Calculations on BaCrF₄ [No. 148] with r²SCAN+U yield an energy of formation of -3.40 eV per atom.
With DFT (PBE), we obtain for YRhP [No. 189] a net moment of 0.00 μB per atom.
With r2SCAN meta-GGA, we obtain for URe₂SiC [No. 63] a volume of 15.7 Å³ per atom.
Calculations on GeIrO4 [I41md] with r2SCAN meta-GGA yield a largest atomic moment of 0.41 μB, a magnetisation of 0.00 T and a lead of parallel spins over the best other order of -4.3 meV per magnetic atom.
Calculations on Li₂WO₄ [No. 227] (gap: HSE06, wavelength: 589, thickness: 500) with an independent-particle absorption spectrum (r²SCAN, shifted to HSE06's gap) yield a Abbe number of 40.0.
Calculations on Y₃Au₂Ga₉ [No. 71] with r2SCAN meta-GGA yield a density of 8.13 g/cm³, an energy above competing phases of 20 meV/atom, a cohesive energy of 3.78 eV/atom and a states at Fermi level of 0.28 per eV per atom.
With r2SCAN meta-GGA, we obtain for LaPtAl [No. 129] a volume of 22.2 Å³ per atom.
With r²SCAN+rVV10, we obtain for NbTcO₄Cl₄ [No. 38] a calculated band gap of 1.52 eV.
Calculations on Tl₂EuF₈ [No. 139] with r²SCAN+rVV10 yield a volume of 15.0 Å³ per atom.
With HSE06 hybrid DFT, we obtain for KSnAs [No. 186] a calculated least direct gap of 0.84 eV.
Calculations on Nd3HgN [Pm-3m] with DFT (PBE) yield a density of 8.52 g/cm³, an energy above competing phases of -26 meV/atom and a states at Fermi level of 0.71 per eV per atom.
Calculations on Cs₂AgMnF₆ [No. 139] with r²SCAN+U yield a density of 5.16 g/cm³ and an energy above competing phases of 10 meV/atom.
With r2SCAN meta-GGA, we obtain for KB₂PO₆ [No. 43] a density of 2.86 g/cm³, an energy above competing phases of 53 meV/atom and a cohesive energy of 5.83 eV/atom.
Calculations on CsZnAlSe₃ [No. 20] with r2SCAN meta-GGA yield an energy of formation of -1.14 eV per atom.
Calculations on SbBO₃ [No. 14] with r2SCAN meta-GGA yield a volume of 14.4 Å³ per atom.
With r²SCAN+rVV10, we obtain for CsSrCl₃ [No. 74] a density of 3.12 g/cm³ and a cohesive energy of 4.02 eV/atom.
Calculations on BaSm₂O₄ [No. 63] with HSE06 hybrid DFT (remark: 4f levels left out) yield a calculated band gap of 4.19 eV.
Calculations on ordered PdSe₁.₅S₀.₅ [No. 4] with r²SCAN+rVV10 yield a volume of 21.2 Å³ per atom.
With HSE06 hybrid DFT, we obtain for CsCuCd2Se3 [Ama2] a net moment of 0.00 μB per atom.
In experiments on NaMnO2 (β, Pmmn), the density is 4.2 g/cm³. Calculations on NaMnO₂ [No. 122] with r²SCAN+U yield a density of 3.79 g/cm³.
Calculations on BaCuO₂I [No. 63] with HSE06 hybrid DFT yield a net moment of 0.00 μB per atom.
Measurements on Cu2P2O7 (C2/c) find a density of 4.15 g/cm³. Calculations on Cu2P2O7 [Imm2] with r2SCAN meta-GGA yield a density of 3.30 g/cm³ and a cohesive energy of 4.90 eV/atom.
Calculations on CdAl₂SeS₃ [No. 7] with HSE06 hybrid DFT yield a calculated least direct gap of 3.83 eV.
With r2SCAN meta-GGA, we obtain for MgAl2Se4 [R-3m] a volume of 24.7 Å³ per atom.